Compound; Symmetry; Theory; Result
HfTiCN; P4/nmm; r2SCAN meta-GGA; "density 9.46 g/cm³; energy above competing phases 97 meV/atom; cohesive energy 7.31 eV/atom; states at Fermi level 0.27 per eV per atom"
K3IrO4; I4/mmm, no. 139; r2SCAN meta-GGA; "density 4.42 g/cm³; cohesive energy 4.02 eV/atom"